Simulation summary

[HSE06] α-quartz SiO2 (P3221), P on O's site, charge +1, spin 1, about C1 symmetry, nucleus: O with 2 Si at 1.61 to 1.62 Å, 3.25 Å from the atom with the most spin (remark: the ground state is unsure): Fermi contact hyperfine coupling a_iso of ¹⁷O = -5.40 MHz, electron–nuclear dipolar coupling constant T for ¹⁷O (A∥ = A_iso + 2T) = -1.40 MHz, electric quadrupole interaction constant eQV_zz/h of O-17 = -5.34 MHz, asymmetry parameter η = 0.29, N↑ − N↓ in the atom's Voronoi cell = 0.025 electrons, integrated s spin density inside the atomic PAW sphere = 0.001 electrons
[PBEsol on HSE06 geometries] m-HfO₂, (Al_Hf–V_O) defect complex, charge +2, spin 1/2, on the O site with 3 Hf at a mean 2.08 Å, about C1 symmetry, nucleus: O with 3 Hf at 2.06 to 2.15 Å, 2.73 Å from the atom with the most spin: Fermi contact hyperfine coupling a_iso of ¹⁷O = -5.48 MHz, electron–nuclear dipolar coupling constant T for ¹⁷O (A∥ = A_iso + 2T) = -6.05 MHz, electric quadrupole interaction constant eQV_zz/h of O-17 = -1.07 MHz, N↑ − N↓ in the atom's Voronoi cell = 0.037 electrons